DFT results

| Crystal | Space group | Method | ΔE<sub>f</sub> [eV atom⁻¹] |
|---|---|---|---|
| Ti3Co2PdSb3 | Imm2 | DFT (r2SCAN) | -0.60 |
| GaIn<sub>4</sub>Ni<sub>3</sub>Ba | P6/mmm | DFT (r2SCAN) | -0.36 |
| Hg<sub>3</sub>Cl<sub>2</sub> | I4/mmm | r2SCAN+rVV10 | -0.49 |
| CsZnPO<sub>4</sub> (caesium zinc phosphate) | Pna2<sub>1</sub> | DFT (r2SCAN) | -2.31 |